formula & case & theory & remark & result \\
\hline
P42/nmc tetragonal Hf0.5Zr0.5O2 containing 6.25% titanium on the metal sites & polar-phase (111) in-plane lattice, ε∥ = 0%, this phase in its lowest-energy epitaxial orientation, single quasirandom Hf15Zr15Ti2O64 supercell & LDA & not checked against measurements & average ion-clamped dielectric constant ε∞ 5.46 \\
bare Ru(0001) & reaction Ru(chd)(CO)3 → C9H7O3Ru* + H* (by C-H scission; Ru(chd)(CO)3 = tricarbonyl(1,3-cyclohexadiene)ruthenium) at a full inhibitor layer of acetic acid (bound by AcOH → C2H3O2* + ½ H2; 7.6 per nm²), less one molecule per cell,, 1.57 nm² cell, gas at 10 Pa & transition-state theory on r2SCAN+rVV10 & not checked against measurements; a product has no bond to the surface, and might desorb; with estimated vibrations & log10 of the reverse rate constant in s⁻¹ at 250 °C 3.4 \\